Computed values

Formula & Symmetry & Functional & Result \\
\hline
Y2CuO4 & P21/c & hybrid DFT (HSE06) & calculated min. direct gap 3.33 eV; ρ 5.81 g/cm3 \\
Cu3SnO4 & C2/m & r2SCAN+rVV10 & calculated min. direct gap 0.70 eV \\
YFeAsO6 & P1 & r2SCAN+U+rVV10 & calculated min. direct gap 0.48 eV \\
AuBS2 & I-42d & hybrid DFT (HSE06) & calculated min. direct gap 2.71 eV \\
Y2TiSnO6 & P21/m & r2SCAN+rVV10 & calculated min. direct gap 2.49 eV \\
Cd4Zn9Mn2Ge3S18 & P3m1 & hybrid DFT (HSE06) & calculated min. direct gap 1.67 eV \\
TiVO4 & Cmmm & r2SCAN+U & calculated min. direct gap 1.11 eV \\
Rb3S2F & R-3c & hybrid DFT (HSE06) & calculated min. direct gap 3.17 eV; calculated energy gap including spin-orbit interaction 3.02 eV \\
NiFe2SiO6 & P-1 & r2SCAN+U & calculated min. direct gap 2.72 eV \\
K2CuBi & Cmcm & hybrid DFT (HSE06) & calculated min. direct gap 1.61 eV; calculated energy gap including spin-orbit interaction 1.24 eV \\
Lu2TiO5 & Pnma & r2SCAN+U & calculated min. direct gap 3.60 eV \\
TaMoO4 & Cmmm & hybrid DFT (HSE06) & calculated min. direct gap 1.33 eV \\
Ba3YWAs5 & P-1 & hybrid DFT (HSE06) & calculated min. direct gap 1.13 eV; ρ 5.62 g/cm3 \\
Cs3Cd2VSe6 & C2/c & hybrid DFT (HSE06) & calculated min. direct gap 1.73 eV \\
MoF4 & P63/m & r2SCAN+U+rVV10 & calculated min. direct gap 2.11 eV \\
CuFeRh2O5 & R3m & r2SCAN+U & calculated min. direct gap 0.89 eV \\
Zn2ScNbN4 & Pm & hybrid DFT (HSE06) & calculated min. direct gap 2.59 eV; calculated energy gap including spin-orbit interaction 2.40 eV \\
CoGeNS2 & Pca21 & r2SCAN+rVV10 & calculated min. direct gap 0.50 eV \\
SrMn3S4 & P2/c & DFT (r2SCAN) & calculated min. direct gap 1.84 eV \\
Cs2Cu2TiTe4 & C222 & hybrid DFT (HSE06) & calculated min. direct gap 2.03 eV; calculated energy gap including spin-orbit interaction 1.60 eV \\
LiBiO2(OH)2 & P21/c & hybrid DFT (HSE06) & calculated min. direct gap 2.31 eV; calculated energy gap including spin-orbit interaction 2.28 eV \\
RhSbO4 & I41md & r2SCANh & calculated min. direct gap 1.97 eV; ρ 7.24 g/cm3; decomposition energy (negative if stable) -75 meV/atom \\
HfF4 & P21/c & r2SCAN+rVV10 & calculated min. direct gap 7.12 eV \\
Bi2B9SeS8 & P-3m1 & hybrid DFT (HSE06) & calculated min. direct gap 0.50 eV \\
Ba2PdTeO6 & I4/m & hybrid DFT (HSE06) & calculated min. direct gap 2.51 eV \\
InHfSbS5 & Pnma & r2SCAN+rVV10 & calculated min. direct gap 1.36 eV \\
CuPd2F6 & P-1 & DFT (r2SCAN) & calculated min. direct gap 1.30 eV \\
ScS2 & P2/c & DFT (r2SCAN) & calculated min. direct gap 1.03 eV \\
MgSb2S4 & C2/m & hybrid DFT (HSE06) & calculated min. direct gap 2.47 eV \\
Mg3MoN4 & Pmn21 & DFT (r2SCAN) & calculated min. direct gap 3.52 eV \\
Ag2MgI4 & I-42m & hybrid DFT (HSE06) & calculated min. direct gap 3.44 eV \\
Ca2PbTe3 & Immm & hybrid DFT (HSE06) & calculated min. direct gap 2.19 eV \\